Task: estimate the ωB97M-V/SMD//B3LYP-D4 result for the aqueous cleavage of the Si-O bond of Si(OH)2-O in the ring Si(OH)2O(Si(OH)2O)2 (a cluster model of strained SiO2) by water (helped by H3PO4) (3 further explicit waters, etchant at 1 mol/L, associative path) (remark: this method missed its lab check).
Answer: G_rel of the reactant complex (RC) at 25 °C, with the infinitely separated reactants set to zero 16.8 kJ mol⁻¹, free energy of the Si–O bond-forming transition state TS1 relative to the isolated reactants at 25 °C 36.1 kJ mol⁻¹, Gibbs free energy of the intermediate (adduct) relative to the separated reactants at 25 °C 35.6 kJ mol⁻¹, ΔG(separated reactants → TS2) for Si–O bond cleavage with 3 transfers of H at 25 °C 72.2 kJ mol⁻¹ and G(product complex) − G(separated reactants) at 25 °C 29.1 kJ mol⁻¹